DFT results

Al3Ca in R-3m, rhombohedral was studied in r2SCAN, where its formation enthalpy equals -0.26 eV per atom. Bi2Sn2Sr7 in R-3m, rhombohedral (temperature: 900, bands: hse06, carriers: holes, doping: 19) was studied in strained cells' levels (r2SCAN, without spin-orbit coupling), where its hole deformation potential equals 2.1 eV. Th2Ti2O7 in Fd-3m was studied in r2SCAN+U, where its magnetic moment equals 0.00 μB per atom. Within r2SCAN, Ba7Cl2F12 in P-6, hexagonal is found to have a calculated bandgap of 6.71 eV.